Calculated properties

With BLYP, we obtain for ZrTiB4 (P6/mmm) an electronic density of states near the Fermi level (within about 0.2 eV) of 0.131 states/eV per atom.
With LDA, we obtain for the (001) surface of CrAl8 (I4/mmm) (7.8 Å film) an electronic density of states near the Fermi level (within about 0.2 eV) of 0.535 states/eV per atom and a maximum site-projected spin moment of 3.238 Bohr magnetons.
With HSE06, we obtain for YbPb (P4/mmm) (remark: doubtful) an electronic density of states near the Fermi level (within about 0.2 eV) of 0.322 states/eV per atom and an average electron speed at the Fermi level of 10.79 10⁵ m/s.
With PBEsol, we obtain for the UPAs (1 0 0) surface (P4/nmm) (5.7 Å film) an electronic density of states near the Fermi level (within about 0.2 eV) of 1.660 states/eV per atom, an electron spin polarization in an energy window around EF of 83.17 % and a maximum site-projected spin moment of 1.758 Bohr magnetons.
With LDA, we obtain for Fe2O3 (ferric oxide) (R-3c) an electronic density of states near the Fermi level (within about 0.2 eV) of 0.857 states/eV per atom, an electron spin polarization in an energy window around EF of -90.53 % and a maximum site-projected spin moment of 0.867 Bohr magnetons. Experiment gives it an ordered moment of 4.9 μB (hematite, for Fe, bulk).
Calculations on the Au8AgIn2 (0 0 1) surface (Immm) (5.9 Å film) with r²SCAN (remark: doubtful) yield an electronic density of states near the Fermi level (within about 0.2 eV) of 0.248 states/eV per atom.
With HSE12s, we obtain for kagome iron germanide an electronic density of states near the Fermi level (within about 0.2 eV) of 0.261 states/eV per atom, an electron spin polarization in an energy window around EF of -4.80 % and a maximum site-projected spin moment of 2.908 Bohr magnetons. In experiments on it, the ordered moment is 1.67 μB (hexagonal, for Fe, 4.2 K).
With vdW-DF-cx, we obtain for Mn2Al3Si2 (Cm) an electronic density of states near the Fermi level (within about 0.2 eV) of 0.586 states/eV per atom, an electron spin polarization in an energy window around EF of -14.88 % and a maximum site-projected spin moment of 0.117 Bohr magnetons.